DFT results

At the GGA-PBEsol level, Ta<sub>5</sub>B<sub>6</sub> [#65] (r2SCAN cell and atomic positions, with b > c > a) shows a ρ₀λ product along a (constant mean free path approximation) of 11.7 ×10⁻¹⁶ Ω m², a resistivity–mean free path product for transport along b, constant-λ approximation of 12.8 ×10⁻¹⁶ Ω m², a ρλ along the c axis at constant λ of 13.7 ×10⁻¹⁶ Ω m² and a ρ·λ (constant-MFP model, with ρ taken as 3/Tr σ) of 12.7 ×10⁻¹⁶ Ω m².
According to r²SCAN + SOC, MgIn<sub>3</sub> [#221] (remark: not checked against measurements) has a ρ₀λ product (constant mean free path approximation) of 9.81 ×10⁻¹⁶ Ω m².
At the r²SCAN level, Mg3Au [P-3c1] (r2SCAN structure) shows a ρ₀λ product along a (constant mean free path approximation) of 14.9 ×10⁻¹⁶ Ω m², a ρλ along the c axis at constant λ of 20.3 ×10⁻¹⁶ Ω m² and a ρ·λ (constant-MFP model, with ρ taken as 3/Tr σ) of 16.3 ×10⁻¹⁶ Ω m².
According to HSE, LaCu<sub>2</sub>Si<sub>2</sub> [#139] (after r2SCAN structural relaxation) has a ρ₀λ product along a (constant mean free path approximation) of 16.3 ×10⁻¹⁶ Ω m², a ρλ along the c axis at constant λ of 13.5 ×10⁻¹⁶ Ω m² and a ρ·λ (constant-MFP model, with ρ taken as 3/Tr σ) of 15.2 ×10⁻¹⁶ Ω m².
At the LAK level, ScAu<sub>2</sub>In [#225] (after r2SCAN structural relaxation) shows a ρ₀λ product (constant mean free path approximation) of 11.3 ×10⁻¹⁶ Ω m².
At the r²SCAN level, titanium diantimonide [#140] (after r2SCAN structural relaxation) shows a ρ₀λ product along a (constant mean free path approximation) of 82.0 ×10⁻¹⁶ Ω m², a ρλ along the c axis at constant λ of 59.7 ×10⁻¹⁶ Ω m² and a ρ·λ (constant-MFP model, with ρ taken as 3/Tr σ) of 73.0 ×10⁻¹⁶ Ω m².
According to GGA-PBEsol, CaAgBi [P63/mmc] (r2SCAN structure) (remark: without dispersion, so weakly bound layers or chains may lie too far apart; its Fermi surface is small, so slight doping could change this greatly) has a ρ₀λ product along a (constant mean free path approximation) of 115 ×10⁻¹⁶ Ω m², a ρλ along the c axis at constant λ of 401 ×10⁻¹⁶ Ω m² and a ρ·λ (constant-MFP model, with ρ taken as 3/Tr σ) of 151 ×10⁻¹⁶ Ω m².
At the GGA-PBEsol level, Re<sub>3</sub>As<sub>7</sub> [#229] (after r2SCAN structural relaxation) shows a ρ₀λ product (constant mean free path approximation) of 27.5 ×10⁻¹⁶ Ω m².